Computed values

[ωB97X-D3(BJ)] oxidative addition Co(CO)3(g) + H2O(g) → CoH(OH)(CO)3(g): Hirshfeld charge on the Co in the first reactant = 0.06 e, O-H distance (reacting bond in the second reactant) = 0.96 Å, O-H Mayer bond order (reacting bond in the second reactant) = 1.00, Hirshfeld charge on the O in the second reactant = -0.33 e
[ωB97X-D3(BJ)] oxidative addition Co(CH2CHCH2)(CO)2(g) + H2O(g) → CoH(CH2CHCH2)(OH)(CO)2(g): Hirshfeld charge on the Co in the first reactant = -0.01 e, O-H distance (reacting bond in the second reactant) = 0.96 Å, O-H Mayer bond order (reacting bond in the second reactant) = 1.00, Hirshfeld charge on the O in the second reactant = -0.33 e
[ωB97X-D3(BJ)] oxidative addition Co(CO)2(NO)(g) + CH3OH(g) → CoH(CH3O)(CO)2(NO)(g) (remark: spin-contaminated): Hirshfeld charge on the Co in the first reactant = 0.10 e
[ωB97X-D3(BJ)] the gas-phase oxidative addition Co(CO)3 + NH3 → CoH(NH2)(CO)3: Hirshfeld charge on the Co in the first reactant = 0.06 e, N-H distance (reacting bond in the second reactant) = 1.01 Å, N-H Mayer bond order (reacting bond in the second reactant) = 1.00, Hirshfeld charge on the N in the second reactant = -0.33 e
[ωB97X-D3(BJ)] oxidative addition Co(CH2CHCH2)(CO)2(g) + Si2H6(g) → Co(CH2CHCH2)(SiH3)2(CO)2(g): Hirshfeld charge on the Co in the first reactant = -0.01 e, Si-Si distance (reacting bond in the second reactant) = 2.33 Å, Si-Si Mayer bond order (reacting bond in the second reactant) = 0.95, Hirshfeld charge on the Si at the reaction site in the second reactant = 0.2 e